First-principles data

When Hg6S3SeTe2 (space group #8) (lattice fixed to that of Cd6S3SeTe2) is calculated with LDA, the computed electronic band gap is 0.0 eV.
When rubidium silver bismuth bromide (Rb2AgBiBr6) (space group #225) (ε_[111] = +2%, uniaxial) is calculated with HSE06@PBE, the computed electronic band gap is 2.1 eV.